Simulation summary

1. Al3PtTaTi [Amm2]: r²SCAN+SOC V/N 15.6 A^3/atom